compound  case  method  remark  initial-state Zn 1s binding-energy shift (relative to its element's mean in the defect-free film) [eV]  initial-state Zn 1s binding-energy shift (relative to the same atom without the defect) [eV]
InGaZnO4 in a low-density amorphous state at 4.75 g/cm³  Zn atom (bonded to 4 O; 3.40 Å from the defect) at an O vacancy holding one H (charge -1; as H on metal; the missing O was bonded to 1 In and 3 Zn; nearest metals Zn at 1.7 Å, In at 2.0 Å, Zn at 2.3 Å, Zn at 3.1 Å and Zn at 3.2 Å)  r2SCAN  not checked against measurements; a learned potential made the glass; it may ionize in a larger cell; metals trap two of the electrons, and in HSE06 such forms are almost never as stable as charge +1; without the cell's charged background, about 0.2 eV higher per unit of positive charge; with the core hole its sign may differ  0.23  0.43